DFT results

| Crystal | Symmetry | Theory | Result |
|---|---|---|---|
| NbSb3O8 | No. 7 | r2SCAN | elastic stiffness constant C46 0.0 GPa |
| Ca3Ir2Zn3 | Cmcm | r2SCAN | number of electrons in occupied 5d states per Ir atom 8.8; occupied Ir 5d band center relative to the Fermi level -2.08 eV; number of electrons in occupied 3d states per Zn atom 10; occupied Zn 3d band center relative to the Fermi level -7.21 eV |
| Cs2LiGaP2 | No. 72 | r2SCAN+rVV10 | mean Cs Bader volume 36.2 Å3; mean Li Bader volume 3.9 Å3; mean Ga Bader volume 14.5 Å3; mean P Bader volume 34.7 Å3 |
| Sr2Pt3Zn4 | No. 64 | r2SCAN | mean atomic volume 19.1 A^3/atom |